Simulation summary

NbTe2Cl2 in C2/m, No. 12 by r²SCAN+D3(BJ) → mean distance from the Te site to its first shell of neighbours 2.644 Å
CuCNTe in R3m by DFT (r2SCAN) (remark: doubtful: two programs disagree under PBEsol) → mean distance from the Te site to its first shell of neighbours 2.046 Å
KRbTe5 in Cm, No. 8 by DFT (PBEsol) → mean distance from the Te site to its first shell of neighbours 2.967 Å